Simulation summary

ZnCaSiO4 (space group Cmcm, no. 63) by r2SCAN meta-GGA → bulk modulus 130 GPa
MgP2 (space group Cmce, no. 64) by r2SCAN meta-GGA → bulk modulus 68 GPa
Bi2AgBa7O2 (space group I4/mmm, no. 139) by r²SCAN+rVV10 → bulk modulus 35 GPa
AlBaSi5O2N7 (space group P1, no. 1) by r2SCAN meta-GGA → bulk modulus 164 GPa
Zn3PtIr2La3 (space group P-62m, no. 189) by r2SCAN meta-GGA → bulk modulus 96 GPa
CdCu2SiTe2S2 (space group C2, no. 5) by r2SCAN meta-GGA → bulk modulus 65 GPa
MgBi2Te4 (space group R-3m, no. 166) by r²SCAN+rVV10 → bulk modulus 31 GPa
Ir6YB5 (space group C2/m, no. 12) by r2SCAN meta-GGA → bulk modulus 240 GPa
In2CoTi6 (space group P-62m, no. 189) by r2SCAN meta-GGA → bulk modulus 110 GPa
RbAsF6 (space group R-3) by r2SCAN meta-GGA → bulk modulus 18 GPa
Ga2Pd3Sc (space group P63/mmc, no. 194) by r2SCAN meta-GGA → bulk modulus 139 GPa
Rh2BaAsP (space group I4mm, no. 107) by r2SCAN meta-GGA → bulk modulus 88 GPa
yttrium(III) telluride (space group R-3, no. 148) by r²SCAN+rVV10 → bulk modulus 35 GPa
Hg2SrO2Cl2 (space group P21/c, no. 14) by r2SCAN meta-GGA → bulk modulus 46 GPa
Au4IrRh3La8 (space group R-3m, no. 166) by r2SCAN meta-GGA → bulk modulus 64 GPa
scandium selenite (space group P63/m, no. 176) by r2SCAN meta-GGA → bulk modulus 20 GPa
Sn2Cu5Te7 (space group C2, no. 5) by r²SCAN+rVV10 → bulk modulus 57 GPa
Er2Al (space group Pnma) by r2SCAN meta-GGA → bulk modulus 60 GPa
NiMnAs4 (space group P2/m, no. 10) by r2SCAN meta-GGA → bulk modulus 82 GPa
Co2Hf2Si (space group Cmmm, no. 65) by r2SCAN meta-GGA → bulk modulus 132 GPa
nickel tantalate (space group Pbcn, no. 60) by r²SCAN+U → bulk modulus 172 GPa
Nd3Au3Bi4 (space group I-43d) by r²SCAN+rVV10 → bulk modulus 78 GPa
C9H3Co2FO6 (space group C2/c, no. 15) by r²SCAN+rVV10 → bulk modulus 51 GPa
C7H3N2NaO6 (space group P3121, no. 152) by r²SCAN+rVV10 → bulk modulus 24 GPa